Simulation summary

ordered Sn<sub>0.0625</sub>Ge<sub>0.0625</sub>Si<sub>0.875</sub> (Amm2) | DFT (r2SCAN) (remark: doubtful: it includes the strain energy of another functional's geometry) | energy relative to the composition-weighted average of GeSi<sub>7</sub> and SnSi<sub>7</sub> in their I-42m forms: 4.906 meV/atom